DFT results

Calculations on Nb<sub>2</sub>PtTe<sub>6</sub> (C2/m) (spin-orbit: if heavy) with Ziman's formula (on r²SCAN's electron-phonon coupling, with PBEsol's spin-orbit correction) yield a relative increase in electron-phonon resistivity with temperature at room temperature in r²SCAN (spin-orbit correction included, if any) of 0.352 % per K.